Computed values

Calculations on NbHf2Te6 [C2/m] with rVV10 yield an electronic density of states near the Fermi level (within about 0.2 eV) of 0.542 states/eV per atom, a Hill shear modulus of 14.08 GPa, an aggregate Young's modulus Y (VRH) of 36.42 GPa and a Poisson's ratio (Hill) of 0.293.

Calculations on Ag3AuY2 [P4mm] with HSE12 yield a cell volume per atom of 21.3 Å³/atom.

With MGGAC, we obtain for CaCsSbCl6 [P312] (-0.5% biaxial strain parallel to (0001)) a median of the energy distribution of optical transitions of 8.866 eV.

With DFT-LDA, we obtain for GeSc2HfO6 [P-6m2] (using the CdSc2HfO6 cell parameters) an electronic density of states near the Fermi level (within about 0.2 eV) of 0.111 states/eV per atom.

Calculations on Sn3Pt12Cr [P4/mmm] with SevenNet-l3i5 (machine-learned potential) yield a bulk elastic modulus of 205 GPa.

With r²SCAN+rVV10, we obtain for ZrAg3 [Pm-3m] a cell volume per atom of 18.8 Å³/atom.

Calculations on Ag5Sc [C2/m] with DFT (PBEsol) yield an electronic density of states near the Fermi level (within about 0.2 eV) of 0.457 states/eV per atom, a Hill shear modulus of 33.85 GPa, an aggregate Young's modulus Y (VRH) of 92.09 GPa, a Poisson's ratio (Hill) of 0.360, a longitudinal sound speed in the polycrystalline material of 4.066 km s⁻¹ and a polycrystalline shear wave velocity of 1.900 km s⁻¹.

Calculations on Co9B2Ge4 [I-42m] (+4.5% [001] uniaxial strain, lateral dimensions fixed) with SevenNet-0 (machine-learned potential) yield an energy difference ΔE with respect to the unstrained lattice of 14.96 meV atom⁻¹ and a σ_uniaxial (tensile > 0) of 9.414 GPa.

With HSE12, we obtain for NbLa4As2Te [P2/m] (remark: doubtful: the run may have ended in a false, metastable or unconverged electronic or spin state) an electronic density of states near the Fermi level (within about 0.2 eV) of 0.429 states/eV per atom.

With r²SCAN+D3(BJ), we obtain for V3HfS5Te3 [P3m1] a density of 5.727 g/cc, an average nearest-neighbor distance ⟨d_NN⟩ of 2.497 angstrom, a cell parameter a of 3.377 angstrom, a length of lattice vector c of 25.67 angstrom and an average distance from the Hf site to its 3 nearest neighbors of 2.467 angstrom.

With DFT (PBEsol), we obtain for CuMo [Pnma] a computed bandgap energy of 0.00 eV.

Calculations on dibismuth triselenide [P31c] (-1% biaxial strain parallel to (10-10)) with DFT (PBEsol) yield an energy difference ΔE with respect to the unstrained lattice of 0.914 meV atom⁻¹ and an average of the two in-plane principal stresses (tension taken as positive) of -0.507 GPa.